We ran DFT (r2SCAN) on La$_3$Ru$_4$Fe$_4$B$_6$ (lanthanum ruthenium iron boride) in Fmm2, orthorhombic and found that its net spin moment is 0.20 μB per atom.
We ran SCAN on CoBC in P$\bar{6}$m2, hexagonal (under 6 GPa) and found that its net spin moment is 0.62 μB per atom.
When AgCu2VO4 in C2/c is calculated with PBE+U, the net spin moment is 0.00 μB per atom.
We ran DFT (PBE) on Cu$_2$NBr in P3m1, trigonal (in the Ni$_2$NBr lattice) and found that its net spin moment is 0.17 μB per atom.